## Pmn21 AgCd2GaS4(110) on P63/mmc WS2(0001)
r2SCAN+rVV10 with HSE06 band edges results
E_v(film) - E_v(substrate): -0.911 eV
E_c(film) - E_c(substrate): -0.189 eV

## F-43m GaP(110) on C2/m SrBi2O4(100)
r2SCAN+rVV10 with HSE06 band edges results
E_v(film) - E_v(substrate): 1.11 eV
E_c(film) - E_c(substrate): -0.208 eV